Computed values

At the HSEsol level, Na2ZnSiTe4 (I-42m) shows a theoretical VBM–CBM gap of 1.12 eV.
According to HSE, Li4BeN2 (R-3m) has a theoretical min. direct gap of 3.65 eV, a density ρ of 1.68 g/cm3 and a formation energy with respect to competing phases of -6 meV/atom.
According to r²SCAN, CoAlSi (Cmce) has an E_form of -0.34 eV per atom.
According to HSE, RbSnAs (P63mc) has a theoretical VBM–CBM gap of 0.77 eV.
At the GGA-PBE level, copper(II) sulfide (CuS) (I4/mmm) shows a theoretical VBM–CBM gap of 0.00 eV.
According to r2SCANh, LiBaNbS4 (I-4) has a theoretical min. direct gap of 2.74 eV and a density ρ of 3.19 g/cm3.
According to HSE, Li2TiS3 (C2/m) has a theoretical min. direct gap of 1.78 eV.
At the r2SCAN+rVV10 level, SrBiO2Cl (I41/amd) shows a net magnetization of 0.00 μB/atom.
According to GGA-PBE, SrLaScO4 (Cmc21) has an E_form of -3.26 eV per atom.
According to r²SCAN, Mn2RhIr (I4/mmm) has a largest local moment of 3.53 Bohr magnetons, a saturation magnetisation μ_0M_s of 0.00 T, a Fermi-level spin polarization magnitude of 0.0 % and an energy of the lowest non-ferromagnetic order relative to the ferromagnetic state of -74 meV per magnetic atom.
According to r2SCAN+U, K3Na2Co2F12 (Cm) has a density ρ of 3.09 g/cm3 and a formation energy with respect to competing phases of 19 meV/atom.
At the r²SCAN level, TiCrBeB2 (P42/mnm) (no spin) shows a mean atomic volume of 9.1 A^3/atom.